CsBr (space group Fm-3m), on the lattice of CsCl by DFT (PBEsol) -> theoretical energy gap 4.61 eV; vs measured: unstrained CsBr (CsCl type, Pm-3m): band gap 7.3 eV (mostly low-temperature values)